First-principles data

[rVV10] Sn2TiS3Se3 (#156): volume per atom = 24.0 Å3/atom
[PBEsol] Sb2AlAs3 (#164): formation energy per atom = -0.03 eV atom⁻¹
[r²SCAN] Lu2ZrN3 (#164): lattice parameter a = 3.299 Å, unit-cell parameter c = 8.120 Å, mass density = 10.48 g cm⁻³, average nearest-neighbor distance = 2.322 Å, average bond length from Zr to its 6 closest atoms = 2.303 Å
[PBEsol] AuNiO2 (#194), keeping the AuRhO2 lattice: lowest Γ-point phonon frequency excluding acoustic modes (imaginary reported as negative) = 54.55 1/cm